DFT results

Within rev-vdW-DF2, RhF4 adsorbed on Si-terminated MnP-type RhSi(011) (axes b < a < c) precovered with 7.6 F per nm² (supercell area of 1.58 nm²) (remark: the surface itself rearranges; an adsorbed state may be short-lived; the search may have missed a lower arrangement of the layer) is found to have a shortest Rh-Si distance (adsorbate Rh, surface Si) of 2.78 Å, a shortest adsorbate-surface Rh-Rh bond length of 2.79 Å, a shortest F-Si distance (adsorbate F, surface Si) of 1.68 Å, a shortest F-Rh distance (adsorbate F, surface Rh) of 2.24 Å and a longest rhodium-fluorine bond length in the adsorbate of 2.14 Å.